{"compound": "La2Sb(001) slab", "space_group": "Pnma, no. 62", "system": "15.7 Å film", "method": "DFT-r2SCAN", "work function φ [eV]": 2.7}
{"compound": "In2GaAl3Sb6", "space_group": "Pmm2", "system": "neutral In vacancy, 48-atom cell", "method": "WC", "remark": "doubtful", "net spin magnetisation per cell [Bohr magnetons]": 0.001, "maximum local spin moment [Bohr magnetons]": 0.000}